DFT results

Ru2Si (#189) | PBEsol | crystal density: 9.620 g/cm³ | avg. NN distance rNN: 2.355 angstrom | unit cell dimension a: 6.034 angstrom | c-axis length: 3.780 angstrom | avg. 1NN shell distance (Ru site): 2.628 angstrom [lab value: Ru2Si (orthorhombic, Pnma): density = 9.75 g/cm³]
HfWTi2O8 (#35) | PBE | electronic density of states near the Fermi level (within about 0.4 eV): 0.358 states/eV per atom | spin polarization near the Fermi level: 44.79 % | largest local magnetic moment (spin contribution): 0.870 μ_B
Sc2GaN3 (#164), constrained to the Sc2AlN3 lattice | SevenNet-l3i5 (machine-learned potential) | lowest optical-branch frequency at the BZ center (negative for an imaginary mode): 96.82 cm-1
Ba2BiTaO6 (#123) | r²SCAN | atomic volume: 15.9 Å^3/atom
BaCaZrTiO6 (F-43m), on the lattice of BaSrZrTiO6 | r²SCAN | computed direct gap Eg,dir: 2.871 eV
Li2AgAl (#216) | PET-OMAD-S (machine-learned potential) | G_VRH: 26.63 GPa | E_Hill: 68.35 GPa | C11: 67.36 GPa | C12: 45.10 GPa | C44: 47.12 GPa | νH: 0.283
CdZn3S4 (P3m1), +2.4% uniaxial strain along [1-100] | PBEsol | unit cell dimension a: 3.915 angstrom | c-axis length: 12.68 angstrom | crystal density: 4.383 g/cm³ | avg. NN distance rNN: 2.341 angstrom | shortest center-to-vertex distance in the S coordination polyhedron: 2.310 angstrom | largest S–ligand distance in the first coordination shell: 2.508 angstrom
Cu2InGaO4 (P2/m), -1% uniaxial strain along [100] | LDA | largest In–ligand distance in the first coordination shell: 2.153 angstrom | mean strain normal to the load axis: 0.265 %
ordered InGa0.5Al0.5S3 (#146) | SevenNet-l3i5 (machine-learned potential) (remark: without LO-TO splitting) | highest optical phonon frequency at Γ: 340 cm-1
Tl3BrI2 (#123) | PBEsol | crystal density: 7.805 g/cm³ | avg. NN distance rNN: 3.500 angstrom | unit cell dimension a: 4.070 angstrom | c-axis length: 12.16 angstrom | avg. 1NN shell distance (Tl site): 3.694 angstrom
NaH2PO3Te (#8) | PBEsol | average of the 4 shortest interatomic distances from the Na site: 2.805 angstrom
orthorhombic BaTiO3 | PBE+U | computed electronic band gap: 2.09 eV [lab value: BaTiO3 (P4mm): band gap = 3.3 eV (n-type)]
wurtzite InP, +4.5% strain along the [0001] axis, no transverse cell relaxation | PET-OMat-S (machine-learned potential) | energy difference ΔE with respect to the unstrained lattice: 18.68 meV per atom | uniaxial stress (tension positive): 4.801 GPa
TiWN2 (#187) | PBE | electronic density of states near the Fermi level (within about 0.2 eV): 0.213 states/eV per atom | average vF: 2.382 10⁵ m/s
Li5HfP3 (C2/c), -1.6% biaxial strain in the (001) plane | PBE | energy difference ΔE with respect to the unstrained lattice: 2.918 meV per atom | mean in-plane normal stress in the tension-positive convention: -1.633 GPa
MgAl2 (#227), (001) biaxial strain, ε∥ = +1.5%, ε⊥ = 0 | MEAM (force field) (remark: without LO-TO splitting) | highest optical phonon frequency at Γ: 391 cm-1